Simulation summary

Crystal & Symmetry & System & Theory & Remark & Substitutional energy [eV] \\
\hline
LaYRu2Si2 & P4mm & Gd incorporated on the Y sublattice, 1/4 substitution & PBEsol & - & 0.0 \\
LaSe2 & C2/m & S incorporated on the Se sublattice (next to 4 La and 1 Se), 1/16 substitution & r2SCAN & - & -0.3 \\
Sc2InN3 & P2/m & Ge incorporated on the In sublattice, 1/4 substitution & r²SCAN+D3(BJ) & - & 1.4 \\
WC-type NbN & - & Co incorporated on the Nb sublattice, 1/18 substitution & MACE-MPA-0 (machine-learned potential) & - & 3.1 \\
WPd4Au & Pmmm & Ni incorporated on the Pd sublattice (next to 4 Au, 7 Pd and 1 W), 1/24 substitution & GAM & doubtful: it includes the strain energy of another functional's geometry & 0.4 \\
ZrSnS2Te2 & P3m1 & Fe substituting for Sn (next to 6 Te), 1 in 8 & HSE06 & doubtful: it includes the strain energy of another functional's geometry & -0.3 \\
WAl5 & P6322 & Li incorporated on the W sublattice, 1/8 substitution & HSE06 & doubtful & 1.8 \\
Y2PdAs2 & P63mc & Ni incorporated on the Pd sublattice, 1/8 substitution & AM05 & doubtful: it includes the strain energy of another functional's geometry & 0.3 \\
Ti4NiGaN2 & P-6m2 & Ge incorporated on the Ga sublattice, 1/4 substitution & r2SCAN & - & -0.1 \\
In8P4As3Sb & Cm & Cd incorporated on the In sublattice (site 7 of 8), 1/16 substitution & r²SCAN+SOC & doubtful: it includes the strain energy of another functional's geometry & 0.7 \\
Co3CuS8 & R-3 & Se incorporated on the S sublattice (next to 3 Co and 1 S), 1/16 substitution & MACE-MPA-0 (machine-learned potential) & - & 0.1 \\
CsTe & Pbam & P incorporated on the Te sublattice, 1/16 substitution & r2SCAN & - & 1.9 \\
Sr3Ga2GeSi & C2 & As incorporated on the Ge sublattice, 1/5 substitution & r2SCAN & - & -0.7 \\
La3AlO & Cmcm & Zr substituting for La (15-fold site), 1 in 18 & r2SCAN & - & 0.4 \\
rocksalt GaN & - & Ca incorporated on the Ga sublattice, 1/16 substitution & PET-OMat-S (machine-learned potential) & - & -1.0 \\
AgCrTiS4 & I212121 & Te incorporated on the S sublattice (next to 1 Ag, 2 Cr and 1 Ti), 1/16 substitution & mBEEF & doubtful: it includes the strain energy of another functional's geometry & 1.2 \\
Ca2Ni4InSb3 & C222 & La incorporated on the Ca sublattice, 1/6 substitution & HSE06 & doubtful: it includes the strain energy of another functional's geometry & -1.2 \\
Ag3In4Sn & P3m1 & Pb incorporated on the In sublattice (next to 3 Ag and 9 In), 1/16 substitution & r2SCAN & doubtful: the cells may differ in a second way, such as a distortion that only some of them made, so their differences needn't come from the stated change & 0.2 \\
ordered Sn0.0625Ge0.75Si0.1875 & Pm & B incorporated on the Ge sublattice (site 9 of 12), 1/24 substitution & r²SCAN+rVV10 & doubtful: it includes the strain energy of another functional's geometry & 0.9 \\
In4Ga4As5Sb3 & Amm2 & Te incorporated on the Sb sublattice (site 2 of 2), 1/6 substitution & rev-vdW-DF2 & doubtful: it includes the strain energy of another functional's geometry & -0.2 \\
MgSnSi2O7 & C2 & Ge incorporated on the Si sublattice, 1/6 substitution & vdW-DF2 & doubtful: it includes the strain energy of another functional's geometry & 4.0 \\
ordered CdS0.25Te0.75 & Pmm2 & Ga incorporated on the Cd sublattice (next to 4 Te), 1/16 substitution & r2SCAN & doubtful & 1.1 \\
PdSi3P4 & I-42m & Ge incorporated on the Si sublattice (site 2 of 2), 1/12 substitution & MACE-MPA-0+D3(BJ) (machine-learned potential) & - & 0.4 \\
γ-Ti3O5 & C2/c & B incorporated on the O sublattice (site 1 of 3), 1/20 substitution & r2SCAN & - & 6.5 \\
MgPbSSe & P-6m2 & P incorporated on the S sublattice (next to 6 Mg), 1/8 substitution & PBEsol & doubtful & 2.5 \\
Nb3V2CN4 & P3m1 & Ta incorporated on the Nb sublattice (site 1 of 3), 1/12 substitution & PET-OMAD-S (machine-learned potential) & - & -0.1 \\
HfNb2WN2 & P4mm & S incorporated on the N sublattice (next to 4 Hf, 1 Nb and 1 W), 1/8 substitution & PET-OMat-S (machine-learned potential) & - & 2.3 \\
HgRhF6 & R-3 & Sb incorporated on the Hg sublattice, 1/4 substitution & PBEsol & - & -3.2 \\
triclinic La2W2O9 & - & Se incorporated on the W sublattice (5-fold site), 1/4 substitution & r2SCAN & - & 6.7 \\
Pb2ZrTiO6 & Cm & Y substituting for Zr, 1 in 4 & PET-OMat-S (machine-learned potential) & - & 1.5 \\
LuVO4 & Cmcm & Ta incorporated on the vanadium sublattice, 1/6 substitution & r2SCAN & - & -0.9 \\
TaIrSi & P21/m & Zn substituting for Si (next to 5 Ir and 4 Ta), 1 in 12 & r2SCAN & - & 1.8 \\